Formula	Symmetry	System	Functional	Workfunction [eV]
BaCr2As2	I4/mmm	(103) surface, ending in Cr over As	r2SCAN	3.5
ReFeP(210) slab	Pnma	terminated by P over Re	r2SCAN	4.7
NdNiGa<sub>2</sub>(010) slab	Cmmm	terminated by Ga over Nd	r2SCAN	4.7
Pr<sub>3</sub>InO(100) slab	Pm-3m	terminated by Pr<sub>2</sub>O over PrIn	r2SCAN	2.7
Y<sub>5</sub>Ir<sub>2</sub>(001) slab	C2/c	terminated by YIr over Y	r2SCAN	3.2
RbCaFe4As4	P4/mmm	(001) surface, ending in half a plane of Rb over As	r2SCAN	1.0
hexagonal Sb2Te	P-3m1	(01-12) surface, ending in Sb over Sb and Te	r2SCAN+rVV10	4.5
SrMnRuAs<sub>2</sub>(101) slab	I-4m2	terminated by As over Mn	r2SCAN	4.0